First-principles data

At the PBEsol+D3(BJ)-ATM level, Ba1 N4 Sn2 Sr1 (I-4, No. 82) shows a hole effective mass m_h* harmonically averaged over directions of 0.904 m₀, a G_Hill of 27.87 GPa, an aggregate Young's modulus Y (VRH) of 76.08 GPa, a highest phonon frequency at q = 0 for the cell used in the calculation of 668.8 cm⁻¹, a Poisson's ratio ν_H in the Hill approximation of 0.365 and an isotropic aggregate V_P of 4.546 km s⁻¹.
According to EV93, Cs1 F6 Fr2 Sc1 (I4/m, No. 87) (remark: doubtful) has a hole effective mass m_h* harmonically averaged over directions of 5.082 m₀.
At the r²SCAN level, Al2 Ga5 In1 P8 (R3m, No. 160) shows a hole effective mass m_h* harmonically averaged over directions of 0.376 m₀.
At the MGGAC level, CaMgTe2 (R-3m) shows a hole effective mass m_h* harmonically averaged over directions of 0.429 m₀.